Computed values

WMoSe3Te, isolated sheet
functional: LDA
remark: doubtful
electron affinity χ: 4.2 eV

FeNiP (P-62m)
functional: PBEsol
net magnetic moment μ: 0.4 μB per atom

Hf2Cd (#139)
functional: TPSS
mean density of states in a window of roughly ±0.2 eV centred on EF: 0.655 states/eV per atom
Fermi-surface average of vF: 3.585 10⁵ m/s

AuCu2I3 (#156), uniaxially strained by -1.2% along [11-20]
functional: PBE+D3(BJ)
remark: doubtful: the differences between the cells may be largely numerical noise or rounding
CBM effective mass: 0.11 m₀

CoPt2Ni3Si6 (P4mm)
functional: SevenNet-l3i5 (machine-learned potential)
remark: without LO-TO splitting
top zone-centre optical mode: 460 cm-1

alpha-GaN, +2.4% isotropic strain within the (11-20) plane
functional: Stillinger-Weber (force field)
strain energy: 15.71 meV per atom
average in-plane stress (tensile positive): 9.013 GPa

TiNbGe4 (#22), P = 20 GPa
functional: LDA
mean density of states in a window of roughly ±0.2 eV centred on EF: 0.273 states/eV per atom

Fe2BSb (#4), +1.5% isotropic strain within the (001) plane
functional: r2SCAN
mean density of states in a window of roughly ±0.2 eV centred on EF: 0.446 states/eV per atom
spin polarization near the Fermi level: -42.20 %
maximum local spin moment: 2.652 μB

1T-PtSe2 (P-3m1), on the lattice of PtS2
functional: r²SCAN+rVV10
incompressibility: 90 GPa

Cu2SiO4 (I41/amd), +1.5% uniaxial strain along [001]
functional: PBEsol
remark: doubtful
average lateral strain: -0.212 %

CdMnO2 (#160)
functional: PBE
remark: not the ground state
calculated density: 5.473 g/cm3
average distance from each atom to its closest neighbor: 2.077 Å
a-axis length: 3.497 Å
lattice parameter c: 17.13 Å
mean bond length between the Mn site and its 4 nearest neighbours: 2.064 Å

BaAl2HfO6 (#123)
functional: PBEsol
calculated smallest direct gap: 2.506 eV